TM predicts that vanadium at the Sn position in tetragonal magnesium gallium tin nitride (MgGa2SnN4) in No. 121 (1 out of 4) (remark: doubtful: it includes the strain energy of another functional's geometry) has a substitution energy of -1.40 eV. DFT-r2SCAN gives the Nb_Zr defect in tetragonal Zr2Rh2Ag intermetallic in No. 127 (1 out of 12) a substitution energy of 1.08 eV. DFT-r2SCAN predicts that the Pt_Ru defect in tetragonal magnesium ruthenium germanide (MgRu2Ge2) in No. 127 (1 out of 12) has a substitution energy of -0.01 eV. MS0 gives the In_Cu defect in 2H-CuAlO2 in No. 194 (1 out of 8) (remark: doubtful: it includes the strain energy of another functional's geometry) a substitution energy of 0.86 eV.